Computed values

We ran PBEsol on zinc monosulfide in P6_3mc (wurtzite phase, under uniaxial tensile stress in the [10-10] direction) and found that its true tensile stress (at 1% tensile strain) is 0.93 GPa, its true tensile stress (at 2.5% tensile strain) is 2.35 GPa, its true tensile stress (at 5% tensile strain) is 4.68 GPa, its true tensile stress (at 7.5% tensile strain) is 6.90 GPa, its true tensile stress (at 10% tensile strain) is 9.01 GPa and its true tensile stress (at 12.5% tensile strain) is 10.8 GPa.

We ran HISS on interstitial H near the interface of pseudomorphic Si on Si0.75Ge0.25(001) (depth 4.1 Å in Si0.75Ge0.25 (interface 1), 2-fold Si coordination for q = +1, 1-fold for q = -1) (remark: one site in one model; the same calculation in HSE06 missed its lab check) and found that its transition level above valence band of Si0.75Ge0.25 (+1/-1) is 0.77 eV.

We ran transition-state theory on r2SCAN+rVV10 with RPBE's prefactor on a single Fe adatom at a type-A step edge (square microfacet) of Co(0001) (remark: this method missed its lab check on barriers; the prefactor is assumed, and may be tenfold off) and found that its rate per path of descending the step by exchange (25 °C) is 7700 s⁻¹, its rate per path of descending the step by exchange (100 °C) is 390000 s⁻¹, its rate per path of descending the step by exchange (250 °C) is 3.4e+07 s⁻¹ and its rate per path of descending the step by exchange (400 °C) is 4.1e+08 s⁻¹.

We ran HSE06 on a Ga vacancy near the a-SiO2/a-InGaZnO4 heterojunction (in the amorphous InGaZnO4, 2.6 Å away from interface 1) (remark: one site in one model; the glass itself may hold the carrier; includes a wider rearrangement of the stack; this method missed its lab check) and found that its transition level above valence band of amorphous InGaZnO4 (-1/-3) is 1.66 eV.

We ran r2SCAN on a defect pair of a W dopant on a Hf site and an O-site vacancy in ordered Hf0.5Zr0.5O2 in Pc (ordered alloy, lowest-energy configuration for each charge state) (remark: not checked against measurements) and found that its relaxation volume (charge +4, Fermi level at the valence band top) is 0.9 Å³, its relaxation volume (charge +4, Fermi level at the conduction band bottom) is 9.2 Å³, its slope of the formation energy with tensile biaxial strain in the (001) plane (charge +4, Fermi level at the valence band top) is -117 meV/% and its slope of the formation energy with tensile strain under uniaxial stress along [100] (charge +4, Fermi level at the valence band top) is -113 meV/%.

When a free-standing (-111) film of 6 cation layers cut from monoclinic (P21/c) HfO2 (bare, doped with 2 In for Hf and 1 O vacancy per 44 Å² cell, dopants in the second cation layer) is calculated with r2SCAN+rVV10 (remark: not checked against measurements; includes a move of the O vacancy to the surface), the shortest distance from In to O vacancy is 4.70 Å and the mean change in the bond vectors far from the dopants is 0.05 Å.

We ran rev-vdW-DF2//r2SCAN+rVV10 on the reaction AlMe2(OiPr) → AlMe(OiPr)* + Me* (dissociative adsorption) on anatase TiO2(101) without adsorbates (simulation box cross-sectional area: 1.16 nm2) (remark: not checked against measurements) and found that its adsorption energy before reaction (negative if bound) is -2.34 eV, its reaction energy (from the separated reactants to the product) is -2.47 eV and its reaction energy (from the separated reactants to the product, at the best site found) is -2.59 eV.

When the aqueous cleavage of the Si-N bond of Si(NH2)2F-N(SiH3)2 (a cluster model of silicon nitride) by OH⁻ with N(CH3)4⁺ (3 further explicit waters, etchant at 1 mol/L, its parts already together, associative path) is calculated with r2SCAN-D4/SMD//B3LYP-D4 (remark: this method missed its lab check; ωB97M-V's Si-N barriers are far below those from measured etch rates), the Gibbs energy barrier at 25 °C (largest rise from the reactants or any minimum reached first) is 49.2 kJ/mol and the log10 of the Eyring rate per bond in s⁻¹ (25 °C, 1 mol/L of preassociated etchant) is 4.2.

When an O atom (bonded to C and Ga; accepting 2 H bonds from O) of intact adsorbed GaMe2(OiPr) on α-cristobalite SiO2(101) surface with 4.9 single silanol groups per nm² (θ = 0.61 nm⁻²) is calculated with HSE06 ΔSCF on r2SCAN+rVV10 geometries (remark: not checked against measurements), the core-level O 1s binding-energy shift (relative to O bonded to C and Ga in gaseous GaMe2(OiPr)) is 0.39 eV.

We ran transition-state theory on HSE06-D3(BJ)//r2SCAN+rVV10 on the etch step Cl2(g) → Cl (on a further Ge) + Cl (on the site's own Ge and its neighbour Ge), with the surface's Ge-Ge and Ge-Ge (the named bond) parted (the first reaction of Cl2 near the Ge-Ge chain bond of (*Ge)(*GeH)2GeCl) on hydrogen-terminated germanium (110) with one Ge-H bond per top-layer atom (simulation box with 1.36 nm² in-plane area) (remark: r2SCAN+rVV10 missed its lab check on barriers; another bond may react more easily) and found that its log10 of the rate of crossing the barrier in s⁻¹ (from the gas at 1 Torr, per free site, 25 °C) is -7.7, its log10 of the rate of crossing the barrier in s⁻¹ (from the gas at 1 Torr, per free site, 250 °C) is -3.2, its log10 of the rate of crossing the barrier in s⁻¹ (from the gas at 1 Torr, per free site, 600 °C) is -0.6, its log10 of the rate constant of crossing the barrier in s⁻¹ (from the adsorbed state, 25 °C) is -1.7, its log10 of the rate constant of crossing the barrier in s⁻¹ (from the adsorbed state, 250 °C) is 4.4 and its log10 of the rate constant of crossing the barrier in s⁻¹ (from the adsorbed state, 600 °C) is 7.6.

When Zn_i in amorphous Ta75Si25 (relaxed from the largest voids, site-averaged) is calculated with RPBE on r2SCAN geometries (remark: not checked against measurements; a learned potential made the glass), the solution energy (against bulk Zn) is 1.28 eV.

We ran PBEsol ΔSCF on r2SCAN+rVV10 geometries on a surface Al atom (bonded to 3 O, and to S of the adsorbate; level with the adsorbate-free surface's top heavy atom) beside reacted EtSH (split into C2H5S (on Al) and H (on O)) on pristine surface of amorphous Al2O3 (θ = 0.90 nm⁻²) (remark: its lab check passed, but had no case like this; one small patch, and a learned potential made the glass; other products may be lower) and found that its core-level Al 2p3/2 binding-energy shift (relative to the substrate's own line) is -0.60 eV.

We ran r2SCAN-D4/SMD//B3LYP-D4 on Si-Si back-bond oxidation of edge SiHF-Si on an H-saturated Si10 cluster mimicking a (100) silicon face, by H2O2 and HF in water (3 additional explicit solvent waters, etchant standard state 1 mol/L, etchant pieces together from the start, non-lowest alternative, single-step oxidation) (remark: this method missed its lab check) and found that its Gibbs energy barrier at 25 °C (largest rise from the reactants or any minimum reached first) is 53.7 kJ/mol.

We ran r2SCAN+rVV10 on a shorted capacitor of wurtzite Al0.67Sc0.33N (0001) between Mo(110) electrodes (8 cation planes thick, ordered alloy with zigzag chains of the rarer cation, bcc Mo strained to fit the film, single domain, with Mg in place of all the outermost cations at its top interface, polarized away from the top interface, planes counted from the interface that the polarization points away from) (remark: not checked against measurements) and found that its out-of-plane polar cation-anion offset in cation plane 1 is 0.93 Å, its out-of-plane polar cation-anion offset in cation plane 2 is 0.50 Å, its out-of-plane polar cation-anion offset in cation plane 3 is 0.49 Å, its out-of-plane polar cation-anion offset in cation plane 4 is 0.49 Å, its out-of-plane polar cation-anion offset in cation plane 5 is 0.49 Å and its out-of-plane polar cation-anion offset in cation plane 6 is 0.49 Å.

When an O atom (bonded to 3 In; 3.01 Å from the defect) at an O vacancy holding one H (charge -1; as H on metal; the missing O was bonded to 1 In, 2 Ga and 1 Zn; nearest metals Ga at 1.6 Å, Ga at 1.8 Å, Zn at 2.5 Å, In at 2.8 Å and Ga at 3.3 Å) in In-Ga-Zn oxide (amorphous, 2:3:1 metal atomic ratio) is calculated with HSE06 on r2SCAN geometries (remark: such values missed their lab check; a learned potential made the glass; metals trap two of the electrons, and in HSE06 such forms are almost never as stable as charge +1), the quadrupole coupling C_Q of ¹⁷O is 5.50 MHz.

We ran r2SCAN + transition-state theory with a kT/h prefactor on an O vacancy near the SiO2/polar-GaN interfaces (1.1 Å into the amorphous SiO2 from interface 2, the N face, (000-1), of GaN against SiO2, total charge 0, reaction: Si-Si + H2 → Si-H + H-Si) (remark: one path at one site in one model; not checked against measurements) and found that its log10 of the zero-point-corrected forward rate per second (at 125 °C) is -18.7, its log10 of the zero-point-corrected forward rate per second (at 400 °C) is -5.6, its log10 of the zero-point-corrected reverse rate per second (at 125 °C) is -8.3 and its log10 of the zero-point-corrected reverse rate per second (at 400 °C) is 0.6.

When gaseous CuCp(py) (name: (cyclopentadienyl)(pyridine)copper) is calculated with binary-encounter-Bethe (BEB) theory on G0W0 levels//ωB97X-D3(BJ) (remark: not checked against measurements), the peak total electron-impact ionization cross section is 30.1 Å² and the electron energy at the peak of the ionization cross section is 80 eV.

When a recoiling P atom in InP in F-43m (bonded to 4 In, 144-atom cell at 0 K, kicked about 3° off [110], 33° from pointing at a bonded neighbour, on a line that passes 0.2 Å from the P atom 4.2 Å ahead) is calculated with r2SCAN molecular dynamics, the greatest kinetic energy of any other atom (after a recoil of 6.91 eV) is 1.5 eV, the greatest kinetic energy of any other atom (after a recoil of 8.29 eV) is 1.5 eV, the greatest kinetic energy of any other atom (after a recoil of 9.95 eV) is 1.7 eV, the greatest kinetic energy of any other atom (after a recoil of 11.9 eV) is 2.0 eV, the greatest kinetic energy of any other atom (after a recoil of 14.3 eV) is 2.3 eV and the greatest kinetic energy of any other atom (after a recoil of 17.2 eV) is 2.6 eV.

When a Ga atom (bonded to 4 O; 3.82 Å from the defect) at an O vacancy (charge 0; the missing O was bonded to 3 In and 1 Zn; nearest metals Zn at 1.9 Å, In at 1.9 Å, In at 2.1 Å, In at 2.3 Å and Ga at 3.3 Å) in In-Ga-Zn oxide (amorphous, 2:1:3 metal atomic ratio) is calculated with r2SCAN (remark: not checked against measurements; a learned potential made the glass; with the core hole its sign may differ), the initial-state Ga 1s binding-energy shift (relative to its element's mean in the defect-free film) is 0.03 eV and the initial-state Ga 1s binding-energy shift (relative to the same atom without the defect) is 0.03 eV.

We ran rev-vdW-DF2 on an ordered monolayer of the thiol C6H6S (R-SH → RS* + ½ H2, R = phenyl) on bare WC(0001), ending in W (3.9 molecules per nm², 2 per cell) (remark: this kind of calculation missed its lab check; a ring has leant over, and binds through its carbons) and found that its monolayer thickness (from the uncoated surface's top atom to the molecules', not counting H) is 5.0 Å.

When the reaction Ta(NH2)Cp(CO)2* → TaCp(CO)2* + NH2* on N-terminated ε-TaN(10-11) is calculated with harmonic transition-state theory on optB88-vdW//rev-vdW-DF2 (remark: the same calculation in rev-vdW-DF2 missed its lab check on barriers; a pose with a barely broken bond is lower; further bonds break past the saddle), the log10 of the backward rate constant in s⁻¹ (300 °C, per site at unit coverages) is 2.5.

When a defect pair of a Sb-site vacancy and a H interstitial in gallium(III) antimonide (lowest-energy configuration for each charge state) is calculated with HSE06 (remark: not checked against measurements), the lowest principal value of the elastic dipole (positive if it expands the crystal) (charge 0) is -14.4 eV, the middle principal value of the elastic dipole (positive if it expands the crystal) (charge 0) is -2.8 eV and the highest principal value of the elastic dipole (positive if it expands the crystal) (charge 0) is 1.3 eV.

When a C atom (in C2H2; bonded to H and C, and to Si of the surface) of reacted C2H2 (turned into C2H2Cl (with Cl from the slab, on Si)) on (2×1)-reconstructed Si(100) surface with each dimer atom capped by one Cl (θ = 0.85 nm⁻²) is calculated with r2SCAN ΔSCF on r2SCAN+rVV10 geometries (remark: not checked against measurements; other products may be lower), the core-level C 1s binding-energy shift (relative to C bonded to H and C in gaseous C2H2) is -2.21 eV, the initial-state part of the C 1s shift (relative to C bonded to H and C in gaseous C2H2) is 0.79 eV and the final-state (screening) part of the C 1s shift (relative to C bonded to H and C in gaseous C2H2) is -3.00 eV.

We ran a mean-field microkinetic model on optB88-vdW//rev-vdW-DF2 (worse than guessing on published processes) on the (EtCp)Rh(COD)/NH3 thermal ALD process for Rh on Rh(211) (doses: 10 Pa for 2 s then 100 Pa for 10 s, with 5 s purges, cod: 1,5-cyclooctadiene) (remark: this model missed its lab check; every site acts as a step edge in the model; the precursor already loosens a ligand as it lands; the model has no sink for the precursor's carbon, so any that stays limits growth; no sign that the precursor is stable) and found that its highest temperature of the ALD window (scanned from 50 to 400 °C) is 400 °C.

When an added nitrogen atom in amorphous Ru72B28 (single supercell, most stable site, Ru neighbour distances 1.95, 1.99, 1.99, 2.02, 2.15 Å, ZPE-uncorrected) is calculated with PBEsol on rescaled r2SCAN geometries (remark: not checked against measurements; a most stable site has a host atom moved to another place, and a lower one may have been missed; a learned potential made the glass), the solution energy at the most stable site (per atom, from N2 gas) is -0.06 eV.

We ran HSE06 ΔSCF on HSE06+D3(BJ) geometries on an O atom (bonded to 4 Hf at 2.02 to 2.71 Å; 2.3 Å from the defect's centre; 4.8 Å into the amorphous HfO2 from the interface) at an O vacancy (charge 0; 5.2 Å into the amorphous HfO2 from the interface) in a stack of a-HfO2/ML-WS2 (remark: atoms' shifts narrowly missed their lab check; one small model of the interface) and found that its core-level O 1s binding-energy shift (relative to the same atom without the defect) is 0.04 eV.

We ran PBE0-D3(BJ) on r2SCAN+rVV10 geometries on the reaction Si-C + HBr → Si-Br + H-C of one molecule with one Si-C bond in organosilicate glass (SiCOH) with CH2 as a quarter of its bridges (modelled as Si32C16O48H32) (at one 1.87 Å bond picked for a low transition state, with the attacked Si bonded to 2 O and 2 C, and the leaving C to 2 H and 2 Si at angles of 109°, 110° and 111° to the bond) (remark: the glass is a bond-switching model) and found that its computed gap of the cell at Γ (before the molecule comes) is 7.17 eV, its computed gap of the cell at Γ (with the molecule beside it, before it reacts) is 7.26 eV and its computed gap of the cell at Γ (in the product) is 7.15 eV.

When La_i in amorphous Na2Si2O5 (in the +1 charge state, mean over the most stable site of each cell) is calculated with r2SCAN (remark: this method missed its lab check; a learned potential made the glass), the distance from La to its nearest atom is 2.36 Å.

We ran r2SCAN molecular dynamics on the recoil ejection of TiF2 from the surface of initially bare TiN(100), with N replaced by 3 F at 1.4 per nm² (E_kick = 9.158 eV away from the surface along its normal, on TiF2 as a whole incl. bridging ligands, single run, 4 Ti-N and 4 F-Ti anchoring bonds, Ti 1.79 Å below the topmost atom, 0.71 nm² cell, 0 K) and found that its rise of the TiF2 (at 137.66 fs) is 3.51 Å, its rise of the TiF2 (at 171.34 fs) is 4.01 Å and its rise of the TiF2 (at 207.83 fs) is 4.51 Å.

When an O vacancy with added H near the interface of amorphous HfO2 on amorphous SiO2 (2.0 Å into the amorphous HfO2 from interface 1) is calculated with HSE06 (remark: one site in one model; a metastable level; the passivant doesn't stay bonded at the defect; a nearby site is lower; a lower state of another sort isn't counted; includes a wider rearrangement of the stack; this method missed its lab check), the transition level above valence band of amorphous HfO2 (+3/+2) is 4.14 eV.

When the reaction NiCp(NO)* + O* → Ni(NO)* + cyclo[CH(O)CHCHCHCH]* on Ni(111) is calculated with RPBE//rev-vdW-DF2 (remark: this method puts whole depositions too far uphill; a ligand is bound by another atom than usual), the reaction energy (each species adsorbed separately) is 1.51 eV.

We ran HSE06 on r2SCAN geometries on an H atom (of a hydroxyl; nearest O at 0.989 and 1.73 Å; its O has In at 2.15 Å (which has 5 O), In at 2.17 Å (5 O), In at 2.52 Å (6 O)) at an O vacancy holding two H (charge +2; as one H on metal and a hydroxyl; the missing O was bonded to 4 In; nearest metals In at 2.0 Å, In at 2.3 Å, In at 2.4 Å, In at 2.9 Å and In at 4.0 Å) in In2O3 in the amorphous phase (remark: such values missed their lab check, which had only other elements; a learned potential made the glass) and found that its quadrupole coupling C_Q of ²H is 0.222 MHz and its field-gradient asymmetry η is 0.09.